Calculated properties

r2SCAN run on orthorhombic ZrWAl [Imma] finished: average volume per atom = 18 Å³/atom
r2SCAN run on tetragonal ZrInAl [I4₁/amd] finished: average volume per atom = 20 Å³/atom
r2SCAN run on rhombohedral Ba₂PdZnAl₆ [R-3m] finished: average volume per atom = 23 Å³/atom
r2SCAN run on ScTa2Ru2 [Cmcm] finished: average volume per atom = 16 Å³/atom
r²SCAN+rVV10 run on rhombohedral CeInTe₂ [R-3m] finished: average volume per atom = 36 Å³/atom
r2SCAN run on ZrRuGa5 [P4/mmm] finished: average volume per atom = 17 Å³/atom
r2SCAN run on monoclinic Pt₂Zn [P2/m] finished: average volume per atom = 15 Å³/atom
r2SCAN run on ThCr2Si2-type SmCo₂Si₂ finished: average volume per atom = 15 Å³/atom